Calculated properties

- monoclinic GeSiSn(010) surface in Cm, monoclinic, 6.2 Å film, hydrogen-capped: DFT (PBEsol) nucleus-to-nucleus film thickness excluding hydrogen atoms 4.184 Å, shortest distance between non-H atoms 2.341 Å
- monoclinic GeSi4(001) surface in C2/m, monoclinic, 8.3 Å film, hydrogen-capped: DFT (PBE) nucleus-to-nucleus film thickness excluding hydrogen atoms 6.974 Å, shortest distance between non-H atoms 2.358 Å
- trigonal Ge3Sn(11-20) surface in P3m1, trigonal, 6.3 Å film, hydrogen-capped: DFT (PBE) nucleus-to-nucleus film thickness excluding hydrogen atoms 4.313 Å, shortest distance between non-H atoms 2.481 Å
- rhombohedral GeSi2Sn(11-20) surface in R3m, rhombohedral, 6.1 Å film, hydrogen-capped: DFT (PBEsol) nucleus-to-nucleus film thickness excluding hydrogen atoms 4.215 Å, shortest distance between non-H atoms 2.388 Å
- hexagonal diamond elemental silicon(10-11) surface, 10.3 Å film, hydrogen-capped: DFT (PBEsol) nucleus-to-nucleus film thickness excluding hydrogen atoms 9.372 Å, shortest distance between non-H atoms 2.315 Å
- trigonal Ge5Si(11-20) surface in P3m1, trigonal, 6.0 Å film, hydrogen-capped: DFT (PBE) nucleus-to-nucleus film thickness excluding hydrogen atoms 3.995 Å, shortest distance between non-H atoms 2.412 Å
- alpha-elemental tin(110) surface, 9.4 Å film, hydrogen-capped: DFT (PBE) nucleus-to-nucleus film thickness excluding hydrogen atoms 6.912 Å, shortest distance between non-H atoms 2.851 Å
- wurtzite carborundum(10-10) surface, 5.3 Å film, hydrogen-capped: DFT (PBEsol) nucleus-to-nucleus film thickness excluding hydrogen atoms 3.514 Å, shortest distance between non-H atoms 1.876 Å